Simulation summary

Formula & Space group & System & Theory & Result \\
\hline
Sc$_{3}$Au$_{3}$Sb$_{4}$ & I$\bar{4}$3d, #220 & temperature: 300, bands: hse06, carriers: holes, doping: 19 & AMSET without the carriers' screening of phonons (r2SCAN's bands fitted to HSE06's, with spin-orbit coupling) & thermoelectric power from AMSET for 10¹⁹ holes/cm³ at 300 K 496 μV K⁻¹; peak thermoelectric power factor (PF) for holes calculated with AMSET at 300 K 87.3 μW/(cm K²); AMSET best-axis power factor S²σ at optimal hole doping at 300 K 87.3 μW/(cm K²); best-to-worst-axis S²σ ratio at 300 K from AMSET, at the hole concentration that maximises the best-axis S²σ 1.0; maximum p-type thermoelectric figure of merit at 300 K (assumed κ$_{L}$) 1.28 \\
VO(OH) & Pc, #7 & - & r2SCAN+U & bulk elastic modulus 153 GPa \\
spinel ZnIn2O4 & Fd-3m & - & HSE06 hybrid DFT & calculated energy gap 2.98 eV \\
ordered Sr$_{0.5}$Ca$_{0.5}$N$_{2}$ & P4/mmm, #123 & - & r2SCAN meta-GGA & bulk elastic modulus 79 GPa \\